First-principles data

With RPBE ΔSCF on r²SCAN+rVV10 geometries, we obtain for a surface Ir atom (bonded to H and 9 Ir; level with the adsorbate-free surface's top heavy atom; one of 4 alike) beside the adsorbed product of the step SiH3* → SiH2* + H* (earlier: SiH4 dissociates at its bond to H) on clean Ir(111) (adsorbed at an areal density of 0.98/nm²) (remark: its lab check passed, but had no case like this; one H had left the Si atom beforehand, which the equation doesn't show; the product may have lower forms) an Ir 4f7/2 core-level binding energy (CLBE, Fermi-level reference, aligned to one measured peak) of 60.36 eV and a XPS chemical shift of Ir 4f7/2 from the substrate component of -0.45 eV.